Calculated properties

rev-vdW-DF2 gives the band of the symmetric C-H stretch of CH3 bonded to N (2 modes per cell) at the reacting site before the step O-H* + O-SiMe2(NMe2)* → (O)2SiMe2* + HNMe2 (earlier: SiMe2(NMe2)2 binds at O-H and loses NMe2 as HNMe2) on surface-hydroxylated α-Al2O3(0001) with bridge-bonded OH at an areal density of 15.3 nm⁻² (in-plane cell area of 1.4 nm²) (remark: not checked against measurements) an IR intensity per cell with the field normal to the surface of 180 km/mol.

HSE06 predicts that Al on Si's site next to B on Si's site in Si2N2O (space group Cmc21) (charge 0, spin 1, about C1 symmetry, nucleus: Si with 1 O at 1.60 Å and 3 N at 1.70 to 1.81 Å, 4.29 Å from the atom with the most spin) (remark: the isotropic part lacks core polarization) has an eigenvalue of A(²⁹Si) closest to zero of 13.3 MHz, a middle principal silicon-29 HFC value by magnitude of 13.6 MHz and a ²⁹Si A-tensor eigenvalue of greatest magnitude of 14.2 MHz.

PBEsol on HSE06 geometries predicts that a Sn_{Hf}-Sn_{Hf} pair in monoclinic HfO2 (charge +1, spin 1/2, about C1 symmetry, nucleus: Sn with 7 O at 2.03 to 2.36 Å, part of the defect, 2.17 Å from the atom with the most spin) (remark: the isotropic part lacks core polarization) has a ¹¹⁹Sn isotropic hyperfine parameter of 133 MHz and a ¹¹⁹Sn dipolar hyperfine coupling T (A∥ = a_iso + 2T) of 3.25 MHz.

r2SCAN molecular dynamics predicts that the recoil ejection of ZnCl2 from the surface of rearranged form of amorphous InGaZnO4 with OH, then modified (added HCl: 6.9 per nm²) (kick along the outward normal to the group ZnCl2 as a whole, which has 2 Zn-Cl bonds to the surface and whose Zn lies 2.13 Å below the highest atom, 1.16 nm² cell at 0 K) (remark: not checked against measurements; may be off, as the trajectory didn't conserve energy well; a learned potential made the glass) has an estimated final outward KE of escaped ZnCl2 following a recoil of 2.843 eV of 0.15 eV.

B3LYP-D4/C-PCM gives the fourth transition state in the aqueous cleavage of the Si-Si bond of SiH2F-SiH3 (a cluster model of silicon) by NH2O⁻ (3 further explicit waters, etchant at 1 mol/L, associative path; at this point: H transfer) a length of the Si–Si bond to the leaving group of 4.263 Å and a magnitude of the unstable-mode frequency of 982 cm^-1.

rev-vdW-DF2 gives the reaction CH3NCH2* → CH3NCH* + H* on Al-terminated Ni2Al3(10-11) (remark: this method missed its lab check) an Ea from the adsorbed reactant of 0.68 eV and an apparent activation barrier, referenced to the gas-phase reactant of -1.84 eV.

rev-vdW-DF2 gives Ti(cyclo[CCHCHCHCH])(CH3)2Cp adsorbed on Si/Ti-terminated Ti5Si3(0001) (remark: this method missed its lab check; the program warned about an electronic state; an adsorbate's ring lies on the surface, and has nearly left its metal) a formation energy E_f with respect to solid titanium and gaseous CH4 and H2 of 9.42 eV.

r2SCAN predicts that Se on Si's site at the perfect 60° dislocation in Si (space group Fd-3m) (Burgers vector 1/2⟨110⟩, line along ⟨110⟩, glide plane (111), core structure: glide set, with a 5/7 ring and its core atoms paired along the line, one defect per 15.4 Å of line) (remark: this method missed its lab check; the clean dislocation would itself be charged) has a defect–dislocation interaction energy at EF = Eg/2 above the VBM, attraction counted as positive, charge 0 at the core and +1 in bulk of 1.32 eV.

r2SCAN predicts that antipolar orthorhombic (Pbca) Hf0.75Zr0.25O2 with Al on 6.25% of the cation sites and compensating vacancies on 1.56% of the O sites (stress-free, one quasi-random Hf23Zr7Al2O63 cell) (remark: not checked against measurements) has a minimum pseudocubic lattice parameter of 5.002 Å, an intermediate edge length of the pseudocubic cell of 5.063 Å and a longest pseudocubic lattice constant of 5.210 Å.

binary-encounter-Bethe (BEB) theory on G0W0 levels//ωB97X-D3(BJ) predicts that gaseous CH3F (name: fluoromethane) (remark: not checked against measurements) has a total ionization cross section at an incident electron energy of 200 eV of 3.56 Å², a total ionization cross section at an incident electron energy of 500 eV of 2.24 Å² and a total ionization cross section at an incident electron energy of 1000 eV of 1.40 Å².

r2SCAN-D4/SMD//B3LYP-D4 with no outer waters gives the aqueous conversion of [VO(C6H4O2)(H2O)3] (distorted octahedral, doublet, ligand bound by 2 phenolic O) to [VO(C6H4O2)(H2O)2] (square pyramidal, doublet, ligand bound by 2 phenolic O) (balanced by liquid water; ligand, in any protonation state: catecholate) (remark: not checked against measurements) a ΔG⦵ at 25 °C of -2.9 kJ/mol.

r2SCAN predicts that an As dangling bond (backed by two Ga and one As) near the interface of Al2O3 on As-terminated GaAs(001) (1.6 Å into the GaAs from interface 2, the lower As-terminated (001) face of GaAs against Al2O3, total charge +1, reaction: As-H → bare As + H in a nearby bond) (remark: one path at one site in one model; the bonds that change differ from those named; only H's modes are counted; not checked against measurements) has a ΔZPE of the forward barrier for H of -0.091 eV, a ΔZPE of the forward barrier for D of -0.064 eV, a zero-point contribution to the barrier of the back reaction with hydrogen of -0.099 eV, a ZPE(transition state) − ZPE(final state) for deuterium of -0.070 eV, a zero-point energy of the products minus that of the reactants, with hydrogen of 0.008 eV and a ZPE correction to the reaction energy (D) of 0.006 eV.

r2SCAN predicts that the recoil ejection of CuF from the surface of copper (111) (clean starting surface, added fluorine coverage 6.1 nm⁻²) (kick along the outward normal to the group CuF as a whole with ligands that it shared with its neighbours, which has 9 Cu-Cu and 2 F-Cu bonds to the surface and whose Cu lies 1.44 Å below the highest atom, 0.66 nm² cell at 0 K) has an average Cu-Cu bond length to the surface before the kick of 2.52 Å, an average F-Cu bond length to the surface before the kick of 2.07 Å, a Cu-F bond length within the group before the kick of 2.07 Å, a sum of Bader charges over the group's atoms prior to recoil of -0.49 e, a pre-kick Bader charge of the kicked Cu of 0.20 e and a mean partial charge from Bader analysis on the copper attached to it before momentum transfer of 0.14 e.

r2SCAN-D4//ωB97X-D3(BJ) predicts that the reactant-side complex (gas-phase oxidative addition, Rh(CH2CHCH2)(CO) + HF → RhH(CH2CHCH2)F(CO)) (singlet state) (remark: not checked against measurements) has a H − H(separated reactants) at 298 K of -39.2 kJ/mol.

r2SCAN gives an O atom (bonded to 3 Ga; 3.89 Å from the defect) at interstitial H (charge +1; as a hydroxyl; nearest metals Ga at 2.3 Å, Ga at 2.4 Å, Ga at 2.7 Å, Ga at 2.9 Å and Ga at 3.1 Å) in amorphous gallium-zinc oxide (5:1 Ga:Zn) (remark: such values missed their lab check; a learned potential made the glass) a ¹⁷O quadrupolar coupling constant C_Q of 6.14 MHz and an asymmetry parameter of the nuclear quadrupole interaction of 0.36.

HSE06 ΔSCF on r2SCAN+rVV10 geometries gives an O atom (in C5H10O2; bonded to C, and to Si of the surface) of reacted tBuCOOH (turned into C6H13O2 (with CH3 from the slab, on Si)) on a-SiO2 with 2.1 OSiMe3/nm² and 2.1 OH/nm² (coverage 0.69 × 10¹⁴ cm⁻²) (remark: its lab check passed, but had no case like this; one small patch, and a learned potential made the glass; the surface is metastable, as it has a lower form; other products may be lower) an O 1s binding energy (referenced to the vacuum level of the adsorbate-free surface, calibrated to one measured line) of 536.32 eV and an O 1s relative binding energy (substrate line set to zero) of -1.22 eV.

RPBE on rescaled r2SCAN geometries gives a free-standing 0.62 nm thick (010) film of titanium silicide TiSi2 (space group Fddd) (a < b < c, 9 atomic layers thick, both surfaces Si-terminated and cut 0.72 Å above the next Ti layer, ordered H adlayer of 4.9 atoms/nm² on the top surface, transport along [10-1] at 300 K) (remark: not checked against measurements) a ballistic conductance per unit width at E − EF = -0.2 eV of 3.29 G₀/nm, a ballistic conductance per unit width at E − EF = -0.1 eV of 2.73 G₀/nm, a ballistic conductance per unit width at E − EF = +0.1 eV of 2.80 G₀/nm and a ballistic conductance per unit width at E − EF = +0.2 eV of 3.90 G₀/nm.

PBEsol ΔSCF on HSE06 geometries gives a Si atom (bonded to 3 O at 1.64 Å and 1 Si at 2.41 Å; 1.4 Å from the defect's centre; 2.6 Å into the amorphous SiO2 from the interface at the Si face (0001) of 4H-SiC) at an O vacancy (charge +2; 2.7 Å into the amorphous SiO2 from the interface at the Si face (0001) of 4H-SiC) in a stack of SiO2 on the (0001) and (000-1) surfaces of 4H-SiC (remark: atoms' shifts narrowly missed their lab check; one small model of the interface; the frozen core made Si's shifts 12% too large in test molecules; includes this model's interface dipole; not converged with the cell's size) a Si 2p XPS peak shift toward higher binding energy relative to the mean line inside defect-free 4H-SiC of 1.96 eV and an initial-state Si 2p CLS vs. the mean line of the defect-free 4H-SiC interior of 1.00 eV.

HISS predicts that the point defect Cu_{Ti} in anatase TiO2 (overall spin moment 5 μB when the defect charge is +2, 4 μB when it is +1) (remark: the same atoms are lower as another defect; a lower electronic state was found; a real capture probably passes through an excited state; from an extrapolated curve; such barriers missed their lab check, and real ones can be far lower) has a classical thermal barrier for electron capture from the 1D configuration-coordinate model, starting charge state +2 of 1.63 eV.

Experiment gives Mg (phase not stated) a work function of 3.66 eV (relatively uncertain value, photoemission). r2SCAN gives Mg (10-10) (space group P6_3/mmc) (16.5 Å thick slab, relaxed (1×1) surface, cleaved between atomic layers 1.83 Å apart) a vacuum work function of 3.7 eV.

PBEsol on r2SCAN geometries gives sodium diffusing by the vacancy mechanism in titanium aluminum carbide Ti2AlC (space group P6_3/mmc) (substituting for Al, as a complex with a vacant Al site) (remark: not checked against measurements; a structure wasn't relaxed in its final electronic state) an impurity–vacancy binding energy (positive if attractive) of 0.11 eV.

HSE06 gives a Hf_{Y}-F_{O} pair in C-type Y2O3 (charge -1, spin 1/2, on the Y site with 6 O at a mean 2.28 Å, about C1 symmetry, nucleus: O with 4 Y at 2.22 to 2.30 Å, 4.07 Å from the atom with the most spin) a smallest-magnitude principal value of the ¹⁷O hyperfine tensor of -13.2 MHz, a ¹⁷O HFC principal value Aii (second largest in magnitude) of -13.8 MHz, a ¹⁷O A-tensor eigenvalue of largest magnitude of -24.9 MHz and a core-polarisation term of the isotropic ¹⁷O HFCC of 2.36 MHz.

ωB97M-V//ωB97X-D3(BJ) predicts that the gas-phase oxidative addition Ru(acac)2(CO) + CH3CH2I → Ru(C2H5)(acac)2I(CO) (acac: acetylacetonate) (remark: this method missed its lab check on transition metals' reaction enthalpies; the path may end in a higher isomer of the product) has a heat of reaction ΔH at 298 K of 27.0 kJ/mol, a ΔGr at 1 bar and 100 °C of 98.5 kJ/mol, a ΔGr at 1 bar and 200 °C of 117.9 kJ/mol, a ΔGr at 1 bar and 300 °C of 137.2 kJ/mol and a ΔGr at 1 bar and 400 °C of 156.4 kJ/mol.

ωB97M-V/SMD//B3LYP-D4 gives Sn-O bond breaking in Sn(CH3)(OH)2-OSn(OH)2CH3 by aqueous H2PO4⁻, as a cluster model of a tin-oxo resist (3 additional explicit waters, etchant concentration 1 mol/L, via initial coordination of the entering group to the metal) (remark: this method missed its lab check; rough, as its top isn't a saddle; the metal has fewer neighbors than in many solids, so may react far more easily than its film; the metal may hold too few waters; ωB97M-V's barriers on metals are below measured ones; forms with a further bridge, which can be much lower, were left out) a Gibbs free energy of activation ΔG‡ at 25 °C for the greatest climb from the reactants or any previously reached minimum of 23.0 kJ/mol and a common logarithm of the transition-state theory (TST) rate per bond per second in 1 molar etchant at 25 °C of 8.8.

r2SCAN+rVV10//rev-vdW-DF2 gives HCHO* → HCO* + H* on Mo(110) already carrying 2.9 × 10¹⁴ (CH3)3CN/cm² (in-plane cell area 1.75 nm²) (remark: not checked against measurements) a reaction energy with each species adsorbed separately of -0.41 eV.

rev-vdW-DF2 predicts that an ordered monolayer of the alkyne C10H18 (R-C≡CH → RCC* + ½ H2, R = octyl) on clean silver (111) surface (5.56 molecules/nm², 2 per cell) (remark: this kind of calculation missed its lab check; such tilts were far too large) has an avg. tail tilt vs. surface normal of 7.5 °.

rev-vdW-DF2 gives an ordered monolayer of the sulfonic acid C12H26O3S (R-SO3H → RSO3* + H*, R = dodecyl, H* on a surface anion) on clean RuO2(110) (3.4 molecules/nm², 2 per cell) (remark: r2SCAN+rVV10's magnetism here may be an artefact; without spin, though the layer may be magnetic) a number of gauche torsions along the tails, Ng of 0 per cell, a number of adsorbate–surface bonds averaged over the molecules of 1.5 per molecule and a mean molecule–substrate oxygen–ruthenium bond distance of 2.08 Å.

a mean-field microkinetic model on optB88-vdW//rev-vdW-DF2 (worse than guessing on published processes) predicts that thermal ALD of Al3Ti on Al-terminated Al3Ti(110) from Ti(N(CH3)2)3Cp, then Al(CH3CH(CH2)CH3)3 (doses: 10 Pa for 2 s then 100 Pa for 10 s, with 5 s purges) (remark: this model missed its lab check; the model has no sink for the precursor's carbon, so any that stays limits growth; the cycles deposit an excess of the co-reactant's metal, with solid AlN favoured; the co-reactant alone keeps depositing its own metal) has a net growth per cycle of aluminum at a deposition temperature of 300 °C of 1200 atoms/nm², a net growth per cycle of aluminum at a deposition temperature of 400 °C of 16000 atoms/nm² and a net growth per cycle of titanium at a deposition temperature of 400 °C of 0.00 atoms/nm².

r2SCAN predicts that Sc substituting for Al at the coincidence interface of Al3Sc(111) with N-terminated wurtzite AlN(000-1) (one antisite atom per 1.16 nm², matched at 4:13 surface cells, rotated by 13.9°, AlN strained by 3.2% and 3.2%) (remark: not checked against measurements; an idealized interface, with no sites tried inside the AlN) has an impurity segregation energy at the most favourable site with respect to a substitutional lattice site in bulk Al3Sc (negative = exothermic) of -1.59 eV.

r2SCAN gives an O atom (bonded to 2 In and 1 Ga; 3.01 Å from the defect) at an O vacancy holding one H (charge +1; as H on metal; the missing O was bonded to 2 In and 2 Zn; nearest metals Zn at 1.9 Å, Zn at 1.9 Å, In at 2.1 Å, In at 2.5 Å and Zn at 3.7 Å) in amorphous In-Ga-Zn oxide (In:Ga:Zn = 3:1:1) (remark: not checked against measurements; a learned potential made the glass; without the cell's charged background, about 0.2 eV higher per unit of positive charge; with the core hole its sign may differ) an initial-state oxygen 1s core-electron binding energy minus its mean value in the film without defects of 0.18 eV and an initial-state oxygen 1s core-electron binding energy minus that of the same atom without the defect of -0.03 eV.

r2SCAN ΔSCF on r2SCAN+rVV10 geometries gives a C atom (in CF2; bonded to 2 F, and to N of the surface) of reacted CF4 (split into CF2 (on N) and 2 × F (on Si)) on bare β-Si3N4(0001) (coverage 0.67 per nm²) (remark: not checked against measurements; the surface is metastable, as it has a lower form; other products may be lower) a C 1s binding-energy shift excluding final-state relaxation, relative to C coordinated to 4 F in gaseous CF4 of -2.88 eV.

binary-encounter-Bethe (BEB) theory on G0W0 levels//ωB97X-D3(BJ) gives gaseous PS2 (name: phosphorus disulfide) (remark: not checked against measurements) a total ionization cross section at an incident electron energy of 70 eV of 11.1 Å², a total ionization cross section at an incident electron energy of 100 eV of 10.2 Å², a total ionization cross section at an incident electron energy of 200 eV of 7.53 Å², a total ionization cross section at an incident electron energy of 500 eV of 4.16 Å² and a total ionization cross section at an incident electron energy of 1000 eV of 2.46 Å².